Calculated properties

initially bare Si(100), with buckled dimers (p(2×2)), after adsorbing 6.8 H per nm², removal of one surface atom as SiH(g), 1.18 nm² cell
functional: RPBE//r2SCAN+rVV10
remark: not checked against measurements; an upper bound
removal energy (at the easiest site found, with any ligands taken from the surface): 6.03 eV